Computed values

Calculations on AgPAsN [P1] with r2SCAN meta-GGA yield an average volume per atom of 17.5 Å³/atom. Calculations on Pb2FeTaO6 [P4/mmm] with SevenNet-0 (machine-learned potential) (remark: not the ground state) yield an average volume per atom of 13.2 Å³/atom. With SevenNet-l3i5 (machine-learned potential), we obtain for CoPt₇ [I4/mmm] (remark: not the ground state) an average volume per atom of 15.2 Å³/atom. Calculations on CoFe₂Ni₃ [Cm] with MEAM (force field) yield an average volume per atom of 11.4 Å³/atom.